formula, system, theory, remark, result
α-quartz SiO2, "interstitial nitrogen, charge +1, C1 symmetry, local vibrational mode: the only one, mainly a stretch of O-N", PBEsol at r²SCAN's lattice, "its lab check passed, but had no case like this", harmonic frequency 1556 cm⁻¹
fully passivated Si(100)-2×1 with one NH2 on each dimer atom along one side of the row and one H on each along the other, "band of the antisymmetric N-H stretch of NH2 bonded to Si (2 modes per cell) at the reacting site after the step N-H* + HfCl4 → N-HfCl3* + HCl, 1.2 nm² cell", rev-vdW-DF2, the product may have lower forms, harmonic band position averaged over modes with intensities as weights 3470 cm⁻¹